compound	space group	case	measured	functional	remark	result
MnFe2Co3	P4/mmm, No. 123	+2.4% biaxial strain in (110), no Poisson relaxation	-	DFT (r2SCAN)	-	mean density of states in a window of roughly ±0.2 eV centred on E_F 0.263 states/eV per atom; DOS spin polarization near E_F 11.13 %; largest atomic spin magnetic moment 3.465 μB; elastic strain energy 19.21 meV per atom; direction-averaged in-plane stress σ_ip (positive for tension) 10.38 GPa
WTaCu2	P-6m2	-	-	DFT (r2SCAN)	-	mean density of states in a window of roughly ±0.2 eV centred on E_F 0.675 states/eV per atom; Fermi-surface average of v_F 4.653 10⁵ m/s; direction-averaged ω_p 5.788 eV; intraband plasma frequency ω_p (E ∥ ab) 6.303 eV; ω_p ∥ c 4.589 eV; directionally averaged resistivity–mean free path product 8.078 10⁻¹⁶ Ω m²
Hf2Al	P63/mmc, No. 194	-	-	DFT-PBEsol	-	mean density of states in a window of roughly ±0.2 eV centred on E_F 0.863 states/eV per atom; G_Hill 63.40 GPa; Hill-averaged Young's modulus 161.5 GPa; stiffness matrix element C11 207.4 GPa; stiffness matrix element C12 106.2 GPa; stiffness matrix element C13 54.97 GPa
ScCo2Pb	Fm-3m, No. 225	-	-	HSE03	-	mean density of states in a window of roughly ±0.2 eV centred on E_F 0.529 states/eV per atom; DOS spin polarization near E_F -60.58 %; largest atomic spin magnetic moment 1.855 μB
Ti3MoCo2	Fmm2, No. 42	-	-	rSCAN	-	mean density of states in a window of roughly ±0.2 eV centred on E_F 1.224 states/eV per atom
rock-salt ZrC	Fm-3m	-	-	AM05	-	mean density of states in a window of roughly ±0.2 eV centred on E_F 0.154 states/eV per atom; Fermi-surface average of v_F 5.580 10⁵ m/s
LaGaSi	Pmmm, No. 47	-	-	r2SCAN+SOC	-	mean density of states in a window of roughly ±0.2 eV centred on E_F 0.277 states/eV per atom
TaCoGe	P63mc, No. 186	-	-	DFT (r2SCAN)	doubtful: the average over energy may be far from the value at the Fermi level itself, and can even change the other way	mean density of states in a window of roughly ±0.2 eV centred on E_F 0.251 states/eV per atom
MgZnGaAl2	I4mm, No. 107	-	-	PBEsol+D3	-	mean density of states in a window of roughly ±0.2 eV centred on E_F 0.227 states/eV per atom
Hg4CdS3Se2	I4mm, No. 107	-	-	DFT (r2SCAN)	-	mean density of states in a window of roughly ±0.2 eV centred on E_F 0.368 states/eV per atom
Nb4CN	P-3m1	-	-	hybrid DFT (HSE06)	-	mean density of states in a window of roughly ±0.2 eV centred on E_F 0.334 states/eV per atom; G_Hill 131.0 GPa; Hill-averaged Young's modulus 335.7 GPa; stiffness matrix element C11 459.2 GPa; stiffness matrix element C12 153.6 GPa; stiffness matrix element C13 154.8 GPa
HfTaZnGa	I-4m2	-	-	MS-B86bl	-	mean density of states in a window of roughly ±0.2 eV centred on E_F 0.550 states/eV per atom; Fermi-surface average of v_F 4.855 10⁵ m/s
HfIrAuSn	I-4m2, No. 119	fixed HfIrRhSn cell	-	SCAN+rVV10	-	mean density of states in a window of roughly ±0.2 eV centred on E_F 0.306 states/eV per atom; Fermi-surface average of v_F 3.763 10⁵ m/s
Sc2Pb	P63/mmc, No. 194	-	-	HSE12+SOC	-	mean density of states in a window of roughly ±0.2 eV centred on E_F 1.008 states/eV per atom
Zr3CdC	Pm-3m, No. 221	-	-	hybrid DFT (HSE06)	-	mean density of states in a window of roughly ±0.2 eV centred on E_F 0.415 states/eV per atom
gamma-TiAl	P4/mmm	-	-	AM05	-	mean density of states in a window of roughly ±0.2 eV centred on E_F 0.928 states/eV per atom; Fermi-surface average of v_F 3.623 10⁵ m/s
Ir2NiGa	P4/mmm, No. 123	-	-	optB86b-vdW	-	mean density of states in a window of roughly ±0.2 eV centred on E_F 0.827 states/eV per atom; Fermi-surface average of v_F 3.234 10⁵ m/s
In4AuSb5	R3m	-	-	TASK	-	mean density of states in a window of roughly ±0.2 eV centred on E_F 0.365 states/eV per atom
VSi	P213, No. 198	-	-	LAK	-	mean density of states in a window of roughly ±0.2 eV centred on E_F 0.429 states/eV per atom
La2YTi	Pmmm	-	-	hybrid DFT (HSE06)	-	mean density of states in a window of roughly ±0.2 eV centred on E_F 0.865 states/eV per atom; Fermi-surface average of v_F 4.586 10⁵ m/s
Ti2TaVGe2	P-4m2, No. 115	-	-	DFT (r2SCAN)	-	mean density of states in a window of roughly ±0.2 eV centred on E_F 0.547 states/eV per atom
La2AgIn3	P3m1	at 3 GPa	-	AM05	-	mean density of states in a window of roughly ±0.2 eV centred on E_F 0.439 states/eV per atom
CaCu2GaAl	I-4m2, No. 119	-	-	hybrid DFT (HSE06)	-	mean density of states in a window of roughly ±0.2 eV centred on E_F 0.389 states/eV per atom
HfMoSi2C4	P3m1	+2% biaxial strain in the (0001) plane, other dimensions held	-	r2SCAN+SOC	doubtful: the average over energy may be far from the value at the Fermi level itself, and can even change the other way	mean density of states in a window of roughly ±0.2 eV centred on E_F 0.313 states/eV per atom
ZrTi2AgN	P4/mmm, No. 123	-1% uniaxial deformation along [110]	-	DFT (r2SCAN)	-	mean density of states in a window of roughly ±0.2 eV centred on E_F 0.799 states/eV per atom; elastic strain energy 1.181 meV per atom; uniaxial stress (tension positive) -2.408 GPa
L12 VPt3	-	+3% uniaxial deformation along [001]	unstrained VPt3 (phase not stated): ordered moment = 1 μB (for V, 1.7 K, atomically ordered)	r2SCAN+rVV10	-	mean density of states in a window of roughly ±0.2 eV centred on E_F 0.957 states/eV per atom; Fermi-surface average of v_F 2.877 10⁵ m/s; DOS spin polarization near E_F 62.40 %; largest atomic spin magnetic moment 1.687 μB; elastic strain energy 9.783 meV per atom; uniaxial stress (tension positive) 7.112 GPa
ordered Mg0.25Cd0.25Zn0.5	I4/mmm, No. 139	-	-	HSE12	-	mean density of states in a window of roughly ±0.2 eV centred on E_F 0.254 states/eV per atom
ZrWGe	P-62m	on the lattice of TiWGe	-	DFT-PBEsol	-	mean density of states in a window of roughly ±0.2 eV centred on E_F 0.843 states/eV per atom
TaNbCu3Al3	P4mm	-	-	DFT (r2SCAN)	-	mean density of states in a window of roughly ±0.2 eV centred on E_F 0.477 states/eV per atom
AlZr3	Pmm2, No. 25	-	-	DFT-PBEsol	-	mean density of states in a window of roughly ±0.2 eV centred on E_F 0.988 states/eV per atom; Fermi-surface average of v_F 2.402 10⁵ m/s; direction-averaged ω_p 3.192 eV; directionally averaged resistivity–mean free path product 16.02 10⁻¹⁶ Ω m²
TiPt3	I4/mmm, No. 139	-	-	hybrid DFT (HSE06)	-	mean density of states in a window of roughly ±0.2 eV centred on E_F 0.370 states/eV per atom; Fermi-surface average of v_F 5.070 10⁵ m/s
ReB2	R-3m, No. 166	-	-	DFT (LDA)	-	mean density of states in a window of roughly ±0.2 eV centred on E_F 0.283 states/eV per atom